{"compound": "amorphous Al2O3 with 7.2 OH per nm²", "system": "PH3 adsorbed, 1.11 nm² cell", "method": "r2SCAN+rVV10", "remark": "not checked against measurements; includes a surface proton's move; one patch of a glass that a learned potential made; the slab has a lower form", "molecular adsorption energy (negative if bound) [eV]": -0.50}
{"compound": "NH3 adsorbed on Ni/Si-terminated NiSi(010) (axes b < a < c)", "method": "rev-vdW-DF2", "zero-point energy change on adsorption [eV]": 0.11, "net Bader charge on the adsorbate [e]": -0.03, "work function change on adsorption (one adsorbate per 1.16 nm²) [eV]": -0.79, "highest harmonic wavenumber of the adsorbate [cm-1]": 3377}